{"compound": "an O vacancy near the interface of amorphous Al2O3 on amorphous In3GaZn2O8", "system": "1.3 Å into the amorphous Al2O3 from interface 1", "method": "HSE06", "remark": "one site in one model; shallow levels aren't counted; a nearby site is lower; a lower state of another sort isn't counted; a lower structure may be missing", "lowest-formation-energy charge state across the whole amorphous In₃GaZn₂O₈ band gap [e]": 2}
{"compound": "H_i near the a-HfO₂/a-In₃GaZn₂O₈ interface", "system": "2.9 Å inside a-HfO₂ from interface 2, coordinated by 1 O (q = +1) or by 2 Hf and 1 Zn (q = -1)", "method": "HISS", "remark": "one site in one model; shallow levels aren't counted", "lowest-formation-energy charge state across the whole amorphous In₃GaZn₂O₈ band gap [e]": 1}